Calculated properties

Q: What does HSE06 hybrid DFT give for the Hf interstitial (Hf_i) in Si-I (charge 0, spin 1, about C3v symmetry, nucleus: Hf with 10 Si at 2.47 to 2.82 Å, part of the defect and with the most spin) (remark: hardly checked against measurements for such a metal; the ground state is unsure; sensitive to the k-mesh; rough, as it's sensitive to the k-mesh; the orbital term is left out, and may be large; the isotropic part lacks core polarization)?
A: The principal ¹⁷⁷Hf hyperfine value (smallest in size) is -1.74 MHz, the principal ¹⁷⁷Hf hyperfine value (middle in size) is -1.74 MHz and the principal ¹⁷⁷Hf hyperfine value (largest in size) is -7.49 MHz.

Task: estimate the optB88-vdW//r2SCAN+rVV10 result for the reaction RuO4 → RuO3* + O* at a full inhibitor layer of trimethylamine (bound by NMe3 → C3H8N* + ½ H2; 3.2 per nm²) on clean (0001) surface of ruthenium (1.57 nm² supercell) (remark: not checked against measurements; from a constrained structure, not a true saddle).
Answer: transition-state energy (relative to the separated reactants) -3.91 eV and shift of the transition-state energy by the inhibitor (inhibited less uninhibited surface, each at its best site) 0.65 eV